DFT results

Calculations on a Si atom (bonded to 2 H at 1.48 to 1.50 Å and 2 Si at 2.33 to 2.34 Å; bonded to the added H; 0.1 Å into the Si from the interface) at interstitial H (charge -1; 1.3 Å into the amorphous SiO2 from the interface) in a stack of SiO2 on Si(110) with PBEsol ΔSCF on HSE06 geometries (remark: atoms' shifts narrowly missed their lab check; one small model of the interface; the frozen core made Si's shifts 12% too large in test molecules) yield a binding-energy shift of the Si 2p photoemission line from its mean position in the defect-free Si interior of -0.45 eV, a Si 2p initial-state shift with respect to the average binding energy in the interior of the silicon without the defect of -0.96 eV and a ΔBE(Si 2p), final-state term, w.r.t. mean line inside defect-free Si of 0.51 eV. Calculations on a Si atom (bonded to 3 C at 1.87 to 1.99 Å; 1.9 Å from the defect's centre; 1.8 Å into the 4H-SiC from the interface) at a C vacancy (charge 0; 3.7 Å into the 4H-SiC from the interface) in a stack of SiO2 on 4H-SiC(1-100) with r²SCAN ΔSCF on HSE06 geometries (remark: atoms' shifts narrowly missed their lab check; one small model of the interface; the frozen core made Si's shifts 12% too large in test molecules) yield a Si 2p binding energy shift with respect to the same atom without the defect of -0.65 eV. With HSE06 ΔSCF, we obtain for a Si atom (bonded to 1 P at 2.26 Å and 3 Si at 2.36 to 2.39 Å; bonded to the added P; 2.1 Å into the Si from the interface) at a Si dangling bond (backed by three Si, a centre of the Pb family) with P in place of the Si (charge 0; 0.9 Å into the Si from the interface) in a stack of Si4O5N2 layer on the (001) surface of silicon (remark: atoms' shifts narrowly missed their lab check; one small model of the interface; the frozen core made Si's shifts 12% too large in test molecules) a Si 2p binding energy shift with respect to the same atom without the defect of 0.44 eV.